a monoclinic WZrO<sub>4</sub>(221) slab (space group P2/c) was studied in r²SCAN (remark: perhaps lowered by a distortion), where its surface energy γ equals 0.78 J/m^2.

Within r²SCAN+rVV10, the (100) surface of Sr2IrO5 (space group Pna21) is found to have a surface energy γ of 1.07 J/m^2.

a tetragonal Ga<sub>5</sub>ZnTi<sub>4</sub>(130) slab (space group P4/m) was studied in r²SCAN, where its surface energy γ equals 1.73 J/m^2.

Within r²SCAN, the (211) surface of Ti3Pt (space group Pm-3n) is found to have a surface energy γ of 2.29 J/m^2.